DFT results

* (111)-stacked superlattice of perovskite-structured SrTiO3 and BaZrO3, alternating 1 and 1 cation layers, stress-free, space group I-4: r²SCAN+rVV10 (remark: not checked against measurements; its symmetry isn't settled) mean distance between strontium and its coordinating neighbours 2.829 Å, shortest bond distance involving strontium 2.711 Å, ECN of Sr 11.2, max. Sr displacement from ideal site 0.00 Å, mean distance between barium and its coordinating neighbours 2.856 Å, shortest bond distance involving barium 2.786 Å
* perovskite SrHfO3 with 2 Gd substituting for Sr and 1 Sr vacancy per 8 formula units, most stable configuration found, stress-free, Pm symmetry: r²SCAN+rVV10 (remark: not checked against measurements) mean distance between strontium and its coordinating neighbours 2.628 Å, shortest bond distance involving strontium 2.433 Å, ECN of Sr 7.6, max. Sr displacement from ideal site 0.26 Å, mean distance between gadolinium and its coordinating neighbours 2.459 Å, shortest bond distance involving gadolinium 2.318 Å